At the r2SCAN level, a neutral Y vacancy defect (4-fold site) in Y-Ag compound Y4Ag (space group I4/mmm, no. 139) (25-atom cell) shows a mean outward NN displacement Δr around the defect of 0.300 Å and a max. displacement of host atoms of 0.477 Å.
At the PBEsol level, a neutral Au vacancy (5-fold site) in Sr2MgAu3Ga4 (space group P-4m2) (30-atom cell) shows a mean outward NN displacement Δr around the defect of -0.196 Å and a max. displacement of host atoms of 0.298 Å.
According to r2SCAN, a neutral Al vacancy (10-fold site) in LaFe4Al8 (space group I4/mmm) (26-atom cell) has a mean outward NN displacement Δr around the defect of -0.026 Å and a max. displacement of host atoms of 0.153 Å.
According to r2SCAN, a neutral Cu vacancy in Pd4CuIn (space group C2/m) (36-atom cell) has a mean outward NN displacement Δr around the defect of -0.010 Å and a max. displacement of host atoms of 0.136 Å.
At the r²SCAN+D3(BJ) level, a neutral Te vacancy defect in ZrTiSe3Te (space group P3m1, no. 156) (54-atom cell) shows a mean outward NN displacement Δr around the defect of 0.289 Å and a max. displacement of host atoms of 0.305 Å.
At the r2SCAN level, a neutral Pb vacancy defect (site 2 of 3) in Pb3SnSeTe3 (space group Pmm2, no. 25) (32-atom cell) shows a mean outward NN displacement Δr around the defect of -0.028 Å and a max. displacement of host atoms of 0.113 Å.
According to r2SCAN, a neutral Fe-on-Pd antisite (site 4 of 5) in NbFePd14 (space group P4/mmm) (32-atom cell) has a mean outward NN displacement Δr around the defect of -0.026 Å and a max. displacement of host atoms of 0.060 Å.
At the r2SCAN level, a neutral Ge vacancy defect (site 4 of 5) in Sn2Ge5C (space group Pm, no. 6) (32-atom cell) (remark: doubtful: a label or description may not fit the structure that was computed) shows a mean outward NN displacement Δr around the defect of -0.571 Å.
At the r²SCAN+rVV10 level, a neutral Cu vacancy defect in copper chromium selenide (Cu2CrSe4) (space group I-42m, no. 121) (35-atom cell) shows a mean outward NN displacement Δr around the defect of -0.125 Å and a max. displacement of host atoms of 0.143 Å.
At the r2SCAN level, a neutral Au-on-P antisite defect in strontium gold phosphide (SrAuP) (space group Pmmm, no. 47) (24-atom cell) shows a mean outward NN displacement Δr around the defect of 0.189 Å and a max. displacement of host atoms of 0.209 Å.
At the r2SCAN level, a neutral C vacancy defect in Nb4MoCN4 (space group P3m1, no. 156) (40-atom cell) shows a mean outward NN displacement Δr around the defect of 0.010 Å and a max. displacement of host atoms of 0.045 Å.
According to r2SCAN, a neutral Sc-on-Cu antisite in ScTiCu4Al2 (space group P4/mmm) (32-atom cell) has a mean outward NN displacement Δr around the defect of 0.031 Å and a max. displacement of host atoms of 0.126 Å.
At the PBEsol level, a neutral Pu vacancy defect in Pu-Ir compound PuIr2 (space group Fd-3m, no. 227) (24-atom cell) shows a mean outward NN displacement Δr around the defect of -0.029 Å and a max. displacement of host atoms of 0.225 Å.
According to r2SCAN, a neutral Sr vacancy defect (9-fold site) in strontium mercury phosphide (Sr2HgP2) (space group Cmc21, no. 36) (30-atom cell) (remark: doubtful: the result may have an error that comes from the set-up or the analysis) has a mean outward NN displacement Δr around the defect of -0.114 Å.
According to r2SCAN, a neutral Au-on-Cu antisite defect (next to 1 Cu, 1 In and 6 Sn) in Au-Cu-In-Sn compound Au2Cu3InSn6 (space group Cm, no. 8) (36-atom cell) has a mean outward NN displacement Δr around the defect of 0.100 Å and a max. displacement of host atoms of 0.127 Å.
According to PBEsol, a neutral Nb vacancy defect in Nb2InC MAX phase (space group P63/mmc, no. 194) (32-atom cell) has a mean outward NN displacement Δr around the defect of -0.006 Å and a max. displacement of host atoms of 0.078 Å.
At the r2SCAN level, a neutral Ga vacancy defect (site 2 of 4) in Ga4Al2AsSb5 (space group P1, no. 1) (36-atom cell) shows a mean outward NN displacement Δr around the defect of -0.248 Å and a max. displacement of host atoms of 0.346 Å.
At the r2SCAN level, a neutral Zr-on-Al antisite defect (next to 9 Al, 4 Cu and 1 Zr) in Zr-Cu-Al compound ZrCu5Al7 (space group C2, no. 5) (26-atom cell) shows a mean outward NN displacement Δr around the defect of 0.050 Å and a max. displacement of host atoms of 0.599 Å.
At the r²SCAN+D3(BJ) level, a neutral Hf vacancy defect in HfSTe (space group P21/m, no. 11) (24-atom cell) shows a mean outward NN displacement Δr around the defect of 0.158 Å and a max. displacement of host atoms of 2.026 Å.
At the r2SCAN level, a neutral Pd vacancy defect in Pd-Cu-Al compound PdCuAl2 (space group P4/mmm, no. 123) (32-atom cell) shows a mean outward NN displacement Δr around the defect of -0.072 Å and a max. displacement of host atoms of 0.074 Å.
At the r2SCAN level, a neutral W-on-Al antisite defect (site 2 of 3) in W-Al compound WAl3 (space group Pmm2, no. 25) (32-atom cell) shows a mean outward NN displacement Δr around the defect of -0.002 Å and a max. displacement of host atoms of 0.060 Å.
According to r2SCAN, a neutral Cs vacancy defect (11-fold site) in cesium beryllium phosphide (Cs4BeP2) (space group R-3m, no. 166) (28-atom cell) has a mean outward NN displacement Δr around the defect of -0.074 Å and a max. displacement of host atoms of 0.317 Å.
According to PBEsol, a neutral Te vacancy in InGa2Te4 (space group I-4) (35-atom cell) has a mean outward NN displacement Δr around the defect of -0.765 Å and a max. displacement of host atoms of 0.838 Å.
According to r2SCAN, a neutral Cu-on-Y antisite defect in magnesium yttrium copper germanide (Mg3Y3CuGe2) (space group P-62m, no. 189) (27-atom cell) has a mean outward NN displacement Δr around the defect of -0.036 Å and a max. displacement of host atoms of 0.187 Å.
At the PBEsol level, a neutral Co vacancy defect in monoclinic Sr2CoWO6 (40-atom cell) shows a mean outward NN displacement Δr around the defect of 0.111 Å and a max. displacement of host atoms of 0.206 Å.
According to r2SCAN, a neutral N vacancy defect in K3CoN6O12 (space group Fm-3, no. 202) (44-atom cell) has a mean outward NN displacement Δr around the defect of -0.591 Å and a max. displacement of host atoms of 1.144 Å.
According to HSE06, a neutral Nb vacancy defect in Cs5Nb2S4Br9 (space group Immm, no. 71) (40-atom cell) has a mean outward NN displacement Δr around the defect of 0.218 Å and a max. displacement of host atoms of 0.976 Å.
At the r2SCAN level, a neutral Mn vacancy defect (site 1 of 3) in manganese oxide (Mn5O8) (space group R-3m, no. 166) (26-atom cell) shows a mean outward NN displacement Δr around the defect of 0.168 Å and a max. displacement of host atoms of 0.180 Å.
According to r2SCAN, a neutral Hg vacancy defect in HgZn2STe2 (space group P3m1, no. 156) (24-atom cell) has a mean outward NN displacement Δr around the defect of -0.308 Å and a max. displacement of host atoms of 0.383 Å.
According to r2SCAN, a neutral In vacancy defect in Ba-Ru-In compound BaRuIn3 (space group Pm-3m, no. 221) (40-atom cell) has a mean outward NN displacement Δr around the defect of 0.084 Å and a max. displacement of host atoms of 0.135 Å.
At the r2SCAN level, a neutral Mg-on-Ni antisite defect in Sr-Mg-Ni compound SrMg11Ni (space group C2/m, no. 12) (52-atom cell) shows a mean outward NN displacement Δr around the defect of 0.155 Å and a max. displacement of host atoms of 0.213 Å.
At the r2SCAN level, a neutral Ge vacancy in Sr2Ga2Ge (space group C2/m) (30-atom cell) shows a mean outward NN displacement Δr around the defect of -0.048 Å and a max. displacement of host atoms of 0.177 Å.